r²SCAN predicts that PtKAs [P6_3/mcm] has a magnetization M of 0.00 μ_B/atom.